formula; space group; system; theory; remark; result
Ge; Fd-3m, no. 227; ordered alloy with Sn on 1 of 2 Ge sites, electrically neutral F-43m cell of GeSn, shear loading along [11-2] on (111), fully relaxed apart from the imposed shear; r2SCAN meta-GGA; -; "E_strain at shear strain γ = 1.4% 0.5 meV per atom; E_strain at shear strain γ = 3.5% 3.2 meV per atom; E_strain at shear strain γ = 7% 12.3 meV per atom; E_strain at shear strain γ = 10.5% 26.5 meV per atom; E_strain at shear strain γ = 14% 44.9 meV per atom; E_strain at shear strain γ = 17.5% 66.7 meV per atom"
CaF2; Fm-3m; fluorite-type structure, in tension along [110], other stresses relaxed; r2SCAN meta-GGA; past the first instability in r2SCAN; "deformation energy ΔE at 12.5% strain in tension 54.9 meV per atom; deformation energy ΔE at 15% strain in tension 75.3 meV per atom; deformation energy ΔE at 17.5% strain in tension 97.4 meV per atom; deformation energy ΔE at 20% strain in tension 120.7 meV per atom; deformation energy ΔE at 22.5% strain in tension 144.9 meV per atom; deformation energy ΔE at 25% strain in tension 169.4 meV per atom"
SiO2; P3_121, no. 152; alpha-quartz form, pure shear stress on (01-11) along [-12-1-3], cell otherwise relaxed; r2SCAN meta-GGA; the indices depend on the axes' setting, which may be turned 180° about c from the usual one; "E_strain at shear strain γ = 21% 55.6 meV per atom; E_strain at shear strain γ = 24.5% 77.5 meV per atom; E_strain at shear strain γ = 28% 104.4 meV per atom; E_strain at shear strain γ = 31.5% 136.4 meV per atom; E_strain at shear strain γ = 35% 173.6 meV per atom; E_strain at shear strain γ = 38.5% 216.0 meV per atom"
LiTaO3; R3c, no. 161; LiNbO3 prototype, [2-1-10] tensile loading, all other stresses zero; r2SCAN meta-GGA; -; "deformation energy ΔE at 1% strain in tension 0.6 meV per atom; deformation energy ΔE at 2.5% strain in tension 4.0 meV per atom; deformation energy ΔE at 5% strain in tension 15.9 meV per atom; deformation energy ΔE at 7.5% strain in tension 34.3 meV per atom; deformation energy ΔE at 8.1% strain in tension 39.5 meV per atom; deformation energy ΔE at 8.8% strain in tension 44.9 meV per atom"
AlN; P6_3mc, no. 186; wurtzite, (10-10)[0001] shear, all other stress components relaxed; r2SCAN meta-GGA; -; "E_strain at shear strain γ = 1.4% 0.8 meV per atom; E_strain at shear strain γ = 3.5% 4.9 meV per atom; E_strain at shear strain γ = 7% 19.6 meV per atom; E_strain at shear strain γ = 10.5% 44.0 meV per atom; E_strain at shear strain γ = 14% 77.6 meV per atom; E_strain at shear strain γ = 17.5% 120.0 meV per atom"
GaN; P6_3mc, no. 186; ordered alloy with Cd on 1 of 8 Ga sites, hexagonal wurtzite, P3m1-symmetric Ga7CdN8 cell with no net charge, shear deformation in the (10-10)[-12-10] system, otherwise stress-free; r2SCAN meta-GGA; run without spin, though a magnetic state lies lower at the highest stress; "E_strain at shear strain γ = 21% 124.4 meV per atom; E_strain at shear strain γ = 24.5% 165.0 meV per atom; E_strain at shear strain γ = 28% 206.8 meV per atom"
TaN; Fm-3m, no. 225; under (110)[1-10] shear, all other stress components relaxed; r2SCAN meta-GGA; in r2SCAN the structure is unstable, or nearly so, even before it's strained; "E_strain at shear strain γ = 14% 145.0 meV per atom; E_strain at shear strain γ = 17.5% 198.7 meV per atom"
HfO2; P2_1/c, no. 14; shear along [00-1] on (110) with the remaining stresses relaxed, baddeleyite cell with a < b < c and β = 100°; r2SCAN meta-GGA; -; "E_strain at shear strain γ = 1.4% 0.6 meV per atom; E_strain at shear strain γ = 3.5% 4.0 meV per atom; E_strain at shear strain γ = 7% 15.8 meV per atom; E_strain at shear strain γ = 8.8% 24.4 meV per atom; E_strain at shear strain γ = 10.5% 34.5 meV per atom; E_strain at shear strain γ = 11.3% 39.4 meV per atom"
LiNbO3; R3c, no. 161; structure type LiNbO3, shear plane (01-12), shear direction [0-111], other σij = 0; r2SCAN meta-GGA; -; "E_strain at shear strain γ = 1.4% 0.5 meV per atom; E_strain at shear strain γ = 3.5% 3.3 meV per atom; E_strain at shear strain γ = 7% 12.9 meV per atom; E_strain at shear strain γ = 10.5% 28.7 meV per atom; E_strain at shear strain γ = 14% 49.8 meV per atom; E_strain at shear strain γ = 15.8% 61.7 meV per atom"
Mo; Im-3m; in tension along [110], other stresses relaxed; r2SCAN meta-GGA; past the first instability in r2SCAN; deformation energy ΔE at 37.5% strain in tension 1087.4 meV per atom
InAs; F-43m, no. 216; under uniaxial tension along [100], all other stress components relaxed; r2SCAN meta-GGA; -; "deformation energy ΔE at 30% strain in tension 416.6 meV per atom; deformation energy ΔE at 32.5% strain in tension 475.4 meV per atom; deformation energy ΔE at 35% strain in tension 533.4 meV per atom; deformation energy ΔE at 37.5% strain in tension 588.1 meV per atom"
CoSi2; Fm-3m; fluorite-type structure, in compression along [100], other stresses relaxed; r2SCAN meta-GGA; -; energy increase ΔE over the unstrained state at 12% compressive strain 136.4 meV per atom
TiN; Fm-3m; in biaxial tension in (110), equal strains in the plane, free along its normal; r2SCAN meta-GGA; "run without spin, though a magnetic state lies lower at the highest stress; past the first instability in r2SCAN"; "stored elastic energy when biaxially strained by 10% 300.9 meV per atom; stored elastic energy when biaxially strained by 12% 416.9 meV per atom; stored elastic energy when biaxially strained by 14% 546.0 meV per atom; stored elastic energy when biaxially strained by 16% 686.2 meV per atom; stored elastic energy when biaxially strained by 18% 835.1 meV per atom; stored elastic energy when biaxially strained by 20% 990.7 meV per atom"
Al2O3; R-3c; corundum-type structure, in compression along [10-10], other stresses relaxed; r2SCAN meta-GGA; past the first instability in r2SCAN; "energy increase ΔE over the unstrained state at 20% compressive strain 671.9 meV per atom; energy increase ΔE over the unstrained state at 22% compressive strain 847.1 meV per atom; energy increase ΔE over the unstrained state at 24% compressive strain 1051.6 meV per atom; energy increase ΔE over the unstrained state at 25% compressive strain 1165.8 meV per atom; energy increase ΔE over the unstrained state at 25.5% compressive strain 1224.6 meV per atom"
Au; Fm-3m, no. 225; under (001)[100] shear, all other stress components relaxed; r2SCAN meta-GGA; -; "E_strain at shear strain γ = 7% 4.9 meV per atom; E_strain at shear strain γ = 10.5% 7.7 meV per atom"
MgO; Fm-3m, no. 225; under (001)[110] shear, all other stress components relaxed; r2SCAN meta-GGA; -; "E_strain at shear strain γ = 1.4% 0.9 meV per atom; E_strain at shear strain γ = 3.5% 5.6 meV per atom; E_strain at shear strain γ = 7% 22.3 meV per atom; E_strain at shear strain γ = 10.5% 49.4 meV per atom; E_strain at shear strain γ = 14% 86.0 meV per atom; E_strain at shear strain γ = 17.5% 130.5 meV per atom"